Simulation summary

| crystal | symmetry | functional | result |
|---|---|---|---|
| monoclinic CsScV2S7 (cesium scandium vanadium sulfide) | C2, no. 5 | r²SCAN+rVV10 | hole effective mass at 14° from the c axis 1.5 m0; hole mass along the b-axis 2.0 m0; valence-band hole effective mass at an angle of 14° to the reciprocal axis a* 3.0 m0 |
| tetragonal La2Cu2O2TeSe | P4mm, no. 99 | r²SCAN | ab-plane hole mass 0.49 m0; effective hole mass along the crystallographic c axis 2.8 m0 |
| monoclinic Rb2BeO2 (rubidium beryllium oxide) | P21/c, no. 14 | r²SCAN | a-axis hole effective mass 3.7 m0; hole mass along the b-axis 13 m0 |
| monoclinic MnH2Cl6 | C2/c, no. 15 | r²SCAN+U+rVV10 | mh at 11° to [100] 2.0 m0; hole mass along the b-axis 3.5 m0; mh* (11° from c*) 8.6 m0 |
| Zn2PtO4 | Imma | r²SCAN | a-axis hole effective mass 0.86 m0; effective hole mass along the crystallographic c axis 2.1 m0; hole mass along the b-axis 4.3 m0 |
| orthorhombic Ag2(NO3)Cl | Pnma, no. 62 | r²SCAN | hole mass along the b-axis 1.5 m0; a-axis hole effective mass 5.2 m0; effective hole mass along the crystallographic c axis 7.9 m0 |
| monoclinic C38H32As2 | C2, no. 5 | r²SCAN+rVV10 | hole mass along the b-axis 14 m0; valence-band hole effective mass at an angle of 15° to the reciprocal axis a* 28 m0 |
| rhombohedral RaAl2As2O7 | R32, no. 155 | r²SCAN | ab-plane hole mass 8.7 m0; effective hole mass along the crystallographic c axis 3.4 m0 |
| monoclinic SrAg2GaF8 (strontium silver gallium fluoride) | P2/m, no. 10 | r²SCAN | hole mass along the b-axis 3.8 m0; mh* (2° from c*) 4.9 m0 |
| tetragonal GaTiVO6 (gallium titanium vanadium oxide) | P42nm, no. 102 | r²SCAN | ab-plane hole mass 1.7 m0; effective hole mass along the crystallographic c axis 2.8 m0 |
| trigonal FrBiMnCl6 (francium bismuth manganese chloride) | P312, no. 149 | r²SCAN+U+rVV10 | ab-plane hole mass 11 m0; effective hole mass along the crystallographic c axis 13 m0 |
| monoclinic Bi2SbS4I | C2/m, no. 12 | r²SCAN+rVV10 | mh* (19° from c*) 0.28 m0; hole mass along the b-axis 0.45 m0; mh at 19° to [100] 0.68 m0 |